Computed values

The (001) surface of MgTbNi [Cmcm] (3.9 Å film) was studied in DFT-PBEsol, where its D(E) averaged from about 0.2 eV below to about 0.2 eV above EF equals 3.072 states/eV per atom, its DOS spin polarization near EF equals -74.60 % and its largest local spin magnetic moment μ_spin equals 5.769 μB.

Within r2SCAN+rVV10, Y5NiAu4(101) [P4/mmm] (6.9 Å film) is found to have a D(E) averaged from about 0.2 eV below to about 0.2 eV above EF of 0.711 states/eV per atom.

Within r2SCAN+SOC, W3B2(101) [P4/mbm] (9.7 Å film) is found to have a D(E) averaged from about 0.2 eV below to about 0.2 eV above EF of 0.518 states/eV per atom.

Within DFT (r2SCAN), Sc5GeS5(100) [C2/m] (11.0 Å film) is found to have a D(E) averaged from about 0.2 eV below to about 0.2 eV above EF of 0.395 states/eV per atom.

Within DFT (r2SCAN), AuAg2 [Immm] is found to have a D(E) averaged from about 0.2 eV below to about 0.2 eV above EF of 0.250 states/eV per atom and a ⟨vF⟩ of 12.42 10⁵ m/s.

Within DFT (r2SCAN), TiNb2(001) [Cmcm] (4.7 Å film) is found to have a D(E) averaged from about 0.2 eV below to about 0.2 eV above EF of 1.188 states/eV per atom.

Within DFT-PBEsol, CaIn2Ge2 [P-3m1] is found to have a D(E) averaged from about 0.2 eV below to about 0.2 eV above EF of 0.152 states/eV per atom, a GH of 27.36 GPa, a polycrystalline Young's modulus (Hill) of 69.38 GPa, a C11 of 97.93 GPa, a C12 of 39.06 GPa and a C13 of 27.74 GPa.

A sheet of NbNi2Te2Se [P21/m] (1 layer) was studied in SCAN+rVV10, where its D(E) averaged from about 0.2 eV below to about 0.2 eV above EF equals 0.400 states/eV per atom.

SrIrNiZn [R3m] was studied in DFT-PBEsol, where its D(E) averaged from about 0.2 eV below to about 0.2 eV above EF equals 0.551 states/eV per atom, its ⟨vF⟩ equals 3.715 10⁵ m/s, its GH equals 33.31 GPa, its polycrystalline Young's modulus (Hill) equals 88.15 GPa, its C11 equals 205.2 GPa and its C12 equals 94.55 GPa.

Within hybrid DFT (HSE06), the (110) surface of MgPd5Al4 [P4/mmm] (6.4 Å film) is found to have a D(E) averaged from about 0.2 eV below to about 0.2 eV above EF of 0.307 states/eV per atom.

YMn2B2 [I4/mmm] was studied in DFT (LDA), where its D(E) averaged from about 0.2 eV below to about 0.2 eV above EF equals 0.730 states/eV per atom, its DOS spin polarization near EF equals 34.51 % and its largest local spin magnetic moment μ_spin equals 0.835 μB.

An atomically thin sheet of O3-cobalt(IV) oxide (1 layer) was studied in PBEsol+SOC, where its D(E) averaged from about 0.2 eV below to about 0.2 eV above EF equals 0.718 states/eV per atom, its largest local spin magnetic moment μ_spin equals 0.764 μB and its highest atom-resolved orbital moment mL in absolute value equals 0.052 μB.

Hf2Ni [I4/mcm] was studied in hybrid DFT (HSE06), where its D(E) averaged from about 0.2 eV below to about 0.2 eV above EF equals 0.487 states/eV per atom.

Within r2SCAN+SOC, WPd3(100) [Pmmn] (4.5 Å film) is found to have a D(E) averaged from about 0.2 eV below to about 0.2 eV above EF of 0.684 states/eV per atom.

NbFeIrAl(110) [F-43m] (6.4 Å film) was studied in DFT-PBEsol (remark: doubtful), where its D(E) averaged from about 0.2 eV below to about 0.2 eV above EF equals 0.750 states/eV per atom, its DOS spin polarization near EF equals -14.34 % and its largest local spin magnetic moment μ_spin equals 1.583 μB.

The (100) surface of Pt2Pd2Ni5 [C2/m] (10.4 Å film) was studied in HISS (remark: doubtful: the cells may be in different spin or electronic states, so their differences needn't come from the stated change), where its D(E) averaged from about 0.2 eV below to about 0.2 eV above EF equals 0.260 states/eV per atom, its DOS spin polarization near EF equals -17.44 % and its largest local spin magnetic moment μ_spin equals 1.385 μB.

CoPd2Ni [R3m] was studied in DFT (LDA), where its D(E) averaged from about 0.2 eV below to about 0.2 eV above EF equals 1.359 states/eV per atom, its DOS spin polarization near EF equals -72.88 % and its largest local spin magnetic moment μ_spin equals 1.871 μB.

CaScPt2Ga2(11-20) [P-3m1] (8.7 Å film) was studied in hybrid DFT (HSE06), where its D(E) averaged from about 0.2 eV below to about 0.2 eV above EF equals 0.470 states/eV per atom.

Nb8Mn(100) [I4/mmm] (14.5 Å film) was studied in r2SCAN+rVV10, where its D(E) averaged from about 0.2 eV below to about 0.2 eV above EF equals 0.990 states/eV per atom.

Within hybrid DFT (HSE06), the (10-10) surface of La3ZnIn2 [P-3m1] (9.4 Å film) is found to have a D(E) averaged from about 0.2 eV below to about 0.2 eV above EF of 0.674 states/eV per atom.

Within r2SCAN+D3(BJ), Pd5Zn [P-62m] is found to have a D(E) averaged from about 0.2 eV below to about 0.2 eV above EF of 1.297 states/eV per atom.

WMo [Amm2] was studied in hybrid DFT (HSE06), where its D(E) averaged from about 0.2 eV below to about 0.2 eV above EF equals 0.387 states/eV per atom.

Within DFT (LDA), La4Sn2O(100) [I4/mmm] (7.2 Å film) is found to have a D(E) averaged from about 0.2 eV below to about 0.2 eV above EF of 1.290 states/eV per atom.

Within optB88-vdW, BaPdInGa(11-20) [R3m] (4.5 Å film) (remark: doubtful) is found to have a D(E) averaged from about 0.2 eV below to about 0.2 eV above EF of 0.477 states/eV per atom.